First-principles data

r2SCAN+SOC predicts that Ba<sub>6</sub>Sn<sub>2</sub>PbGe<sub>3</sub> in C2, #5 (remark: doubtful: it includes the strain energy of another functional's geometry) has an E<sub>form</sub> of -0.8 eV/atom.